Computed values

TaWMo2 (Immm) was studied in HSE12s, where its density of states within about 0.2 eV of the Fermi level equals 0.339 states/eV per atom and its mean Fermi velocity equals 8.544 10⁵ m/s.

hexagonal Ba₂PdCuP₂ (P6̄m2) was studied in GAM, where its density of states within about 0.2 eV of the Fermi level equals 0.256 states/eV per atom.

a (010)-oriented monoclinic Nb₂CoSi₂ surface (C2/m) (3.7 Å thick) was studied in HSE12s, where its density of states within about 0.2 eV of the Fermi level equals 0.506 states/eV per atom.

a (101̄0)-oriented hexagonal Hf₃RhAu₂Al₃ surface (P6̄2m) (17.3 Å thick) was studied in vdW-DF-cx, where its density of states within about 0.2 eV of the Fermi level equals 0.521 states/eV per atom.

a (112̄0)-oriented hexagonal Mn₂AsSb surface (P6̄m2) (7.5 Å thick) was studied in r2SCAN, where its density of states within about 0.2 eV of the Fermi level equals 0.471 states/eV per atom, its spin polarisation near the Fermi level equals 30.75 % and its largest spin moment on one atom equals 4.034 μB.

A (110)-oriented film of Mg₂Rh (approx. thickness 11 Å, In instead of the outermost Mg) was studied in LDA, where its density of states within about 0.2 eV of the Fermi level equals 0.507 states/eV per atom.

A 2D form of rhombohedral MnNiSTe (R3m) (3L) was studied in r2SCAN+rVV10 (remark: doubtful), where its density of states within about 0.2 eV of the Fermi level equals 0.436 states/eV per atom, its spin polarisation near the Fermi level equals 38.09 % and its largest spin moment on one atom equals 4.099 μB.

trigonal BaRu₂O₆ (P3̄1m) was studied in PBEsol, where its density of states within about 0.2 eV of the Fermi level equals 0.563 states/eV per atom.

Within r2SCAN+rVV10+SOC, a (101̄0)-oriented trigonal Ba₆Pt₂Au surface (P3̄1m) (20.5 Å thick) is found to have a density of states within about 0.2 eV of the Fermi level of 0.702 states/eV per atom.

Within LDA (VWN), rhombohedral Ti₂PSe₂ (R3̄m) is found to have a density of states within about 0.2 eV of the Fermi level of 0.425 states/eV per atom.

Within LDA, tetragonal BaAu₂BiSb (P4/nmm) is found to have a density of states within about 0.2 eV of the Fermi level of 0.388 states/eV per atom.

Within LDA, a (112̄0)-oriented rhombohedral Zr₂Ti₂C₃N surface (R3̄m) (4.7 Å thick) is found to have a density of states within about 0.2 eV of the Fermi level of 0.420 states/eV per atom.

Within PBEsol, a (101)-oriented film of Rh₅Al (t_film ≈ 11 Å, surface ∥ parent {331}_cubic, outermost Rh → Cu) is found to have a density of states within about 0.2 eV of the Fermi level of 1.155 states/eV per atom.

Within r2SCAN+rVV10, Ni3Sn (P63/mmc) is found to have a density of states within about 0.2 eV of the Fermi level of 0.570 states/eV per atom.

A (110) film of YSc2Cu (about 8 Å thick (on the ordered crystal's own axes)) was studied in r2SCAN, where its density of states within about 0.2 eV of the Fermi level equals 1.240 states/eV per atom.

a (110)-oriented tetragonal HfPd₄Zn₅ surface (P4/mmm) (4.4 Å thick) was studied in r2SCAN, where its density of states within about 0.2 eV of the Fermi level equals 0.540 states/eV per atom.

a (112̄0)-oriented rhombohedral YNi₂In surface (R3̄m) (8.8 Å thick) was studied in PBEsol, where its density of states within about 0.2 eV of the Fermi level equals 0.745 states/eV per atom.

A (100) film of SrMgAg5 (about 7 Å thick, with Li for the outermost Ag) was studied in r2SCAN, where its density of states within about 0.2 eV of the Fermi level equals 0.471 states/eV per atom.

tetragonal SrMgLaIn (P4mm) was studied in r2SCAN, where its density of states within about 0.2 eV of the Fermi level equals 0.702 states/eV per atom and its mean Fermi velocity equals 3.275 10⁵ m/s.

Within PBEsol, the (001) surface of Ni4Al (I4/m) (5.3 Å film) is found to have a density of states within about 0.2 eV of the Fermi level of 1.611 states/eV per atom.

A (0001)-oriented film of RhPd (~9 Å slab cut parallel to {0001} of the hexagonal parent structure, with Ni occupying the outermost Pd sites) was studied in rVV10, where its density of states within about 0.2 eV of the Fermi level equals 2.148 states/eV per atom, its spin polarisation near the Fermi level equals -26.94 % and its largest spin moment on one atom equals 0.786 μB.

Within LDA, a (110)-oriented tetragonal Ti₄VPd₃ surface (P4/mmm) (8.1 Å thick) (remark: doubtful: the average over energy may be far from the value at the Fermi level itself, and can even change the other way) is found to have a density of states within about 0.2 eV of the Fermi level of 1.424 states/eV per atom.

a (010)-oriented monoclinic Y₆GeTe₃Se₂ surface (C2/m) (18.6 Å thick) was studied in HSE06, where its density of states within about 0.2 eV of the Fermi level equals 0.419 states/eV per atom.

Within r2SCAN, the (100) surface of Ni2CuIn (I-4m2) (5.6 Å film) is found to have a density of states within about 0.2 eV of the Fermi level of 0.970 states/eV per atom.

tetragonal Sr₃BiS₄ (I4/mmm) was studied in r2SCAN, where its density of states within about 0.2 eV of the Fermi level equals 0.124 states/eV per atom.

Within r2SCAN+SOC, a (100)-oriented tetragonal TiAgAl₂ surface (I4̄m2) (5.8 Å thick) is found to have a density of states within about 0.2 eV of the Fermi level of 0.903 states/eV per atom.

Within PBEsol+SOC, monoclinic TaMn₂S₆ (C2/m) is found to have a density of states within about 0.2 eV of the Fermi level of 0.412 states/eV per atom, a largest spin moment on one atom of 2.607 μB and a largest orbital moment on one atom, in size of 0.006 μB.

Within HSE06, a (100)-oriented orthorhombic VW₃N₄ surface (Imm2) (4.2 Å thick) is found to have a density of states within about 0.2 eV of the Fermi level of 0.309 states/eV per atom.

a (001)-oriented tetragonal HfNbSn surface (I4/mmm) (22.7 Å thick) was studied in BEEF-vdW, where its density of states within about 0.2 eV of the Fermi level equals 0.522 states/eV per atom.

Within LDA, the (100) surface of LaCuGa3 (I4mm) (4.2 Å film) (remark: doubtful) is found to have a density of states within about 0.2 eV of the Fermi level of 0.432 states/eV per atom.

A (101)-oriented film of RhAu₄ (t_film ≈ 10 Å, surface ∥ parent {531}_cubic) was studied in r2SCAN (remark: doubtful), where its density of states within about 0.2 eV of the Fermi level equals 0.734 states/eV per atom.

a (101̄0)-oriented hexagonal HfCoAl surface (P6̄2m) (5.9 Å thick) was studied in SCAN+rVV10 (remark: doubtful), where its density of states within about 0.2 eV of the Fermi level equals 0.860 states/eV per atom.